Computed values

r²SCAN+SOC predicts that TiGaSi (Cmcm) (-1.2% biaxial strain in the (001) plane) has a computed bandgap of 0.0 eV.

B3PW91 predicts that Ga3BN3P (No. 156) has a computed bandgap of 1.8 eV.

HSE06 gives FeGa (No. 221) (on the lattice of FeAl) a computed bandgap of 0.0 eV.

r²SCAN gives TiGeO4 (No. 18) (on the lattice of SnGeO4) a computed bandgap of 2.3 eV.

HSE06 gives MgCd2HgTe4 (No. 6) (at 4 GPa) a computed bandgap of 1.5 eV.

WC gives GaNbO4 (C2/m) (-0.75% biaxial strain in the (001) plane) a computed bandgap of 3.6 eV.

HSEsol gives Co2CuAl (No. 225) (on the lattice of Rh2CuAl) a computed bandgap of 0.0 eV.

HSE06 predicts that In4Bi3Sb (No. 107) has a computed bandgap of 0.0 eV.

DSH gives Sr2In2O5 (I-42m) (on the lattice of Ba2In2O5) a computed bandgap of 4.1 eV.

HSE12s predicts that CaHfN2 (No. 141) has a computed bandgap of 1.1 eV.

HISS gives Zr3Ti3Al2Si (No. 189) a computed bandgap of 0.0 eV.

HSE06 predicts that AgNO3 (No. 161) has a computed bandgap of 3.1 eV.

r²SCAN predicts that PbTe2 (I4/mcm) (+4.5% shear strain between [110] and [001]) has a computed bandgap of 0.0 eV.

r²SCAN+SOC predicts that PbLaS2F (No. 129) has a computed bandgap of 0.3 eV.

HSE06 gives Ba2LuAuO6 (No. 225) a computed bandgap of 3.1 eV.

HSE06 gives InAl2PAs2 (I-4m2) (at 2 GPa) a computed bandgap of 2.0 eV.